Simulation summary

| crystal | space group | functional | atomic volume [A^3/atom] |
|---|---|---|---|
| S3 Sn1 Sr2 | Immm, No. 71 | PBEsol | 25.9 |